crystal, method, areal energy density of the interface [J/m²]
"ScSi in contact with Si (110), with Cl segregation", r2SCAN, 0.61
Ga in contact with InAlAs₂ (110), r2SCAN, 0.52
Ni₃Sn₄ in contact with GaSb (110), r2SCAN, 0.73
PdPb₂ in contact with SiGe (001), r2SCAN, 0.54
ZrW₂ in contact with 6H-SiC (0001), r2SCAN, 0.60
Nb₅Sb₄ in contact with Si (110), r2SCAN, 0.73
ZrZn2 on GaN(10-10), r2SCAN, 0.11
Tl on AlSb(001), r2SCAN, 0.50
ScB₂ in contact with Si (110), r2SCAN, 1.16
NbPtSi on Si(001), r2SCAN, 0.65
HfSn on AlGaN2(000-1), r2SCAN, -1.01
ZrW2 on AlN(000-1), r2SCAN, 1.77
CuS on 6H-SiC(000-1), r2SCAN, 0.47
MoAl₅ in contact with GaN (0001), r2SCAN, -0.37
"LuSi in contact with Si (110), with Zn segregation", r2SCAN, 0.81
ZrIr2 on β-Ga2O3(001), r2SCAN, -0.23
CaBi2 on diamond(111), r2SCAN, 3.88
Y in contact with 3C-SiC (001), r2SCAN, 0.76
VGe₂ in contact with 4H-SiC (0001), r2SCAN, 2.06
ScB₂ in contact with Ga₂AsSb (001), r2SCAN, 1.08
PtSb in contact with 3C-SiC (001), r2SCAN, 0.74
WSi₂ in contact with diamond (001), r2SCAN, 4.41
Tb in contact with β-Ga₂O₃ (2̄01), r2SCAN, -7.71
NiSb in contact with Ge (111), r2SCAN, 0.65